Simulation summary

BiAgSrBa (F-43m) (+4.5% (111) biaxial strain) was studied in HSE06, where its lowest ω_opt(Γ) (< 0 if imaginary) equals 40.09 cm^-1.
ZnGeN2 (I-42d) was studied in PET-OMat-S (machine-learned potential), where its lowest ω_opt(Γ) (< 0 if imaginary) equals 162.1 cm^-1, its average lattice thermal conductivity at 300 K equals 46.74 W m⁻¹ K⁻¹, its lattice thermal conductivity perpendicular to the c axis at 300 K equals 44.95 W m⁻¹ K⁻¹, its lattice contribution to the c-axis thermal conductivity at 300 K equals 50.33 W m⁻¹ K⁻¹ and its isotopically pure lattice thermal conductivity κ_pure at 300 K, averaged over x, y and z equals 50.65 W m⁻¹ K⁻¹.